Simulation summary

GLLB-SC predicts that a two-dimensional structure of Sn₂SeTe (remark: doubtful: the k-points may have missed a band edge, or a crossing of bands) has a harmonic mean of the directional hole effective masses of 0.102 m₀.
PBEsol gives tetragonal Sr₂TiHfO₆ in P4/mmm, #123 (remark: doubtful) a harmonic mean of the directional hole effective masses of 1.305 m₀.